[PBEsol] In3Ga2Al2Sb7 (No. 8), neutral indium vacancy (site 2 of 3), 42 atoms per supercell, pure elements as reference: formation energy E_f = 1.8 eV
[r²SCAN] ScIn2S4 (No. 74), gallium substitutional on indium (4-fold site), 1 out of 8: ΔE_sub = 0.1 eV
[r²SCAN] CoPtSi2 (P21), (001) surface, 9.4 Å film: work function Φ = 5.1 eV
[PBEsol] namansilite (NaMnSi2O6), (001) surface, 10.4 Å thick layer: computed electronic band gap = 0.0 eV
[optB88-vdW] Ga6AlAs5Sb2 (I-4m2): computed HOMO-LUMO energy gap ΔEHL = 0.165 eV
[MS2] Ti3MoWRh (No. 139) (remark: doubtful: it includes the strain energy of another functional's geometry): mixing energy relative to Ti3Mo2Rh and Ti3W2Rh in the P4/mmm structure = 1.415 meV atom⁻¹
[HSEsol] Cu2CdSiS2Te2 (Fmm2), (110) surface, 14.4 Å film: computed lowest direct band-gap energy E_dir = 1.557 eV
[HSE06] Nb8Ir (I4/mmm), (110) surface, 6.8 Å film: computed electronic band gap = 0.0 eV